Computed values

- (101) MgCdSi2As4 surface (I-4), top layer a half-occupied layer of As, then Cd, from the bulk band edges: DFT (r2SCAN) EA 3.4 eV
- (10-1) ordered Ca3As1.5P0.5 surface (P21/c), top layer 2 Ca, then Ca, from the bulk band edges: hybrid DFT (HSE06) EA 1.9 eV
- Cu2HgGeSeS3 (Cm), (110) surface, ending in half a plane of Hg over S, from the bulk band edges: hybrid DFT (HSE06) EA 4.6 eV
- (112) cristobalite-type boron phosphate surface, top layer a half-occupied layer of O, then 2 O and BP, from the bulk band edges: hybrid DFT (HSE06) EA 1.9 eV
- (100) orthorhombic lithium vanadyl phosphate surface, top layer O, then O2P, from the bulk band edges: r2SCAN+U EA 4.7 eV
- (10-1) Sr2Cu2HfS5 surface (C2/m), top layer Cu, then S, from the bulk band edges: hybrid DFT (HSE06) EA 4.1 eV
- (101) scheelite-type calcium molybdate surface (I41/a), top layer CaO, then O, from the bulk band edges: hybrid DFT (HSE06) EA 2.2 eV
- (101) chalcopyrite MgSnP2 surface, top layer a half-occupied layer of P, then Mg, P and Sn, from the bulk band edges: DFT (r2SCAN) EA 3.2 eV
- (100) ordered Mg0.75Hg0.25Se surface (Pmn21), top layer MgHgSe2, then Mg2Se2, from the bulk band edges: r2SCAN+rVV10 EA 4.3 eV
- (110) Hg2BeTe3 surface (Cmc21), top layer Te, then Hg, from the bulk band edges: hybrid DFT (HSE06) EA 4.0 eV
- C11H10Cl2CuIN2S2 (P-1), (010) surface, ending in H over S, C and CHS, from the bulk band edges: hybrid DFT (HSE06) EA 1.9 eV
- (10-1) AlPO4·2H2O surface (P21/c), top layer H (out of OH), then O (out of AlPO3H), H, O (out of OH), H (out of OH), O, AlPO2H (out of AlPO3H), OH, O (out of OH) and AlPO3H, from the bulk band edges: hybrid DFT (HSE06) EA 0.8 eV
- (131) Sc2Se2S surface (C2/m), top layer S, then Sc4Se4, from the bulk band edges: DFT (r2SCAN) EA 4.5 eV
- (010) ZnMnSiO4 surface (Cmcm), top layer a half-occupied layer of O, then Zn, from the bulk band edges: r2SCAN+U EA 4.6 eV
- ZrNb3(PO4)6 (R3), (10-14) surface, ending in Nb2O4 over O, from the bulk band edges: DFT (r2SCAN) EA 5.1 eV
- (10-4) CaFeF5 surface (P21/c), top layer 2 F, then CaFeF, from the bulk band edges: hybrid DFT (HSE06) EA 4.1 eV
- rubidium tungstate (Rb2WO4) (C2/m), (001) face, top layer O, then O and Rb, from the bulk band edges: hybrid DFT (HSE06) EA 1.4 eV
- CaAgGe2O6 (C2/c), (010) surface, ending in 2 O over Ag, from the bulk band edges: hybrid DFT (HSE06) EA 5.5 eV
- Na2Ta4O11 (R-3c), (01-12) surface, ending in Na0.5O (out of NaO) over TaO, from the bulk band edges: hybrid DFT (HSE06) EA 3.0 eV
- (11-20) BaSnSi3O9 surface (P-6c2), top layer a half-occupied layer of Si2O4, then O, from the bulk band edges: hybrid DFT (HSE06) EA 3.1 eV
- SmVO3 (Pnma), (100) surface, ending in 2 O over Sm, from the bulk band edges: hybrid DFT (HSE06) (remark: 4f levels left out) EA 2.3 eV
- (331) cubic barium chloride surface, top layer Cl, then Ba, from the bulk band edges: r2SCAN+rVV10 EA 1.1 eV
- rubidium diuranate (Rb2U2O7) (P21/c), (100) face, top layer Rb, then O, from the bulk band edges: hybrid DFT (HSE06) EA 0.4 eV
- (010) perovskite Mn2CrSbO6 surface, top layer 2 O, then MnO, from the bulk band edges: r2SCAN+U EA 3.2 eV